Computed values

[one-shot HSE06 on r²SCAN+rVV10 orbitals and geometries] t-Hf0.5Zr0.5O2 (001) slab in vacuum (P42/nmc, 6 cation layers), indices based on a 3.6 × 3.6 × 5.2 Å unit cell, layered Hf/Zr ordering, 4 adsorbed H2O per face, 26 Å² surface cell (remark: not checked against measurements; the bare film is only metastable; it may have no barrier to the lower form; some molecules are loosely bound and turn easily; sensitive to the arrangement of H; only metastable): shift in bulk-based ionization potential from the bare-slab value (averaged over both surfaces) = -0.67 eV
[HSE06 on r²SCAN+rVV10 geometries] slab model of the orthorhombic Pbcn ZrO2 (100) surface (free-standing, 6 cation layers), indexed in a 5.0 × 5.6 × 5.2 Å basis, double-sided H2O adsorption, 2 per side per 29 Å² cell (remark: not checked against measurements; the Pbcn crystal isn't quite a minimum; the bare film is only metastable; sensitive to the arrangement of H): shift in bulk-based ionization potential from the bare-slab value (averaged over both surfaces) = -1.70 eV